Simulation summary

compound; system; theory; remark; result
IrF₆ on the Al/Ir-terminated (110) surface of IrAl at an initial C₂H₅ coverage of 3.9 nm⁻²; cell cross-section 1.02 nm^2; r2SCAN+rVV10//rev-vdW-DF2; the same calculation in rev-vdW-DF2 missed its lab check on clean surfaces; ΔE_ads (negative for stable adsorption) -5.35 eV
TiI4 adsorbed on Al-terminated γ-TiAl(110) precovered with 3.7 CH3CH(CH2)CH3 per nm²; cell cross-section 1.37 nm^2; RPBE//rev-vdW-DF2; "the same calculation in rev-vdW-DF2 missed its lab check on clean surfaces; the surface itself rearranges; an adsorbed state may be short-lived; may include a further rebuilding of the surface"; ΔE_ads (negative for stable adsorption) 1.10 eV
CH₃Cl on Rh(100); -; optB88-vdW//rev-vdW-DF2; the same calculation in rev-vdW-DF2 missed its lab check; "ΔE_ads (negative for stable adsorption) -0.69 eV; energy of formation from CH₄(g), HCl(g) and H₂(g) 0.14 eV"
HF on Mo₃Si(110) with Si termination and an F precoverage of 14.8 per nm²; cell cross-section 1.35 nm^2; RPBE//rev-vdW-DF2; "the same calculation in rev-vdW-DF2 missed its lab check on clean surfaces; the surface itself rearranges; the layer rearranges into a lower form than its reference; may include a further rebuilding of the surface"; "ΔE_ads (negative for stable adsorption) 0.00 eV; weakening of adsorption relative to the clean surface (positive if weaker) 0.01 eV"